When La$_{4}$NiSb [P2$_{1}$/m] is calculated with DFT (r2SCAN), the first-neighbor distance r(La–Ni) is 2.71 Å and the first-neighbor distance r(La–Sb) is 3.32 Å.
When MnZn2Ga [I4/mmm] is calculated with DFT (r2SCAN), the first-neighbor distance r(Mn–Ga) is 2.64 Å and the d$_{NN}$(Zn–Zn) is 2.64 Å.
When Pt3Ga4 [C2/m] is calculated with DFT (r2SCAN), the first-neighbor distance r(Pt–Ga) is 2.45 Å.
When Na9CeSi4S12 [C2] is calculated with DFT (r2SCAN), the first-neighbor distance r(Si–S) is 2.11 Å, the first-neighbor distance r(Na–S) is 2.77 Å and the first-neighbor distance r(Ce–S) is 2.89 Å.
We ran r2SCAN+U on NaPuCl$_{5}$ [C2/c] and found that its first-neighbor distance r(Pu–Cl) is 2.61 Å and its first-neighbor distance r(Na–Cl) is 2.85 Å.
When Ba$_{12}$MgAg$_{6}$ [Im-3] is calculated with DFT (r2SCAN), the d$_{NN}$(Ag–Ag) is 2.85 Å, the first-neighbor distance r(Ba–Ag) is 3.33 Å and the first-neighbor distance r(Ba–Mg) is 4.23 Å.
When YRuGe2 [Immm] is calculated with DFT (r2SCAN), the first-neighbor distance r(Ru–Ge) is 2.43 Å, the first-neighbor distance r(Y–Ge) is 2.93 Å and the first-neighbor distance r(Y–Ru) is 3.11 Å.
We ran DFT (r2SCAN) on Bi$_{2}$PuO$_{6}$ [Immm] and found that its first-neighbor distance r(Pu–O) is 2.21 Å and its first-neighbor distance r(Bi–O) is 2.36 Å.